DFT results

Task: estimate the optB88-vdW result for 4H-germanium.
Answer: c44 34.19 GPa, Voigt-Reuss-Hill Poisson ratio ν_VRH 0.223, HV (empirical estimate) 5.891 GPa, polycrystalline longitudinal sound velocity 4.700 km/s, polycrystalline transverse sound velocity 2.806 km/s and Debye temperature derived from elastic moduli 319.0 K
When Ge (Fd-3m) is measured, the longitudinal speed of sound is 5.5 km/s (single crystal). When Ge (cubic, Fd-3m) is measured, the Poisson's ratio is 0.278 and the transverse speed of sound is 3.2 km/s. When Ge (diamond structure, Fd-3m) is measured, the Debye temperature is 370 K (approximate value). When Ge (diamond, Fd-3m) is measured, the Knoop hardness is 780 kgf/mm² (300 K).